crystal, system, functional, remark, E_CBM - E(0/-2) [eV], E_CBM - E(0/-1) [eV], E_CBM - E(-1/-2) [eV]
an interstitial O2 molecule in amorphous In-Zn oxide (In:Zn = 2:1), mean over sites beside voids, HSE06, "a learned potential made the glass; not checked against measurements, and a related check on crystals missed", 0.45, 0.63, 0.26